DFT results

Q: What does r²SCAN+SOC give for holes in Na3RhCl6 (P-31c) (remark: The holes are so heavy that they may hop rather than move in bands, which the calculation assumes)?
A: The max. power factor/τ (T = 300 K) is 3.8 ×10¹⁰ W/(m K² s), the max. power factor/τ (T = 600 K) is 3.2 ×10¹⁰ W/(m K² s) and the max. power factor/τ (T = 900 K) is 3.3 ×10¹⁰ W/(m K² s).

Task: estimate the r²SCAN+SOC result for conduction-band electrons in Y3LaS6 (P21/m, monoclinic).
Answer: max. power factor/τ (T = 300 K) 4.1 ×10¹⁰ W/(m K² s), max. power factor/τ (T = 600 K) 9.4 ×10¹⁰ W/(m K² s) and max. power factor/τ (T = 900 K) 14 ×10¹⁰ W/(m K² s)